First-principles data

PBEsol gives AgCdInSe3 [Cm] (Cm site ordering, fraction of unlike pairs = 57%) an energy measured from that of the Cm ordering with an unlike-pair fraction of 71% of 3.772 meV/atom.
PBEsol predicts that NbO8P2Rb [C2/m] (remark: doubtful) has an average electron effective mass of 1.17 m_0.
PBEsol predicts that LaAuCu2 [R3m] has a mean atomic volume of 19.8 Å³ per atom.
LDA gives TiTa2NbS8 [P2/m] a computed bandgap energy of 0.00 eV.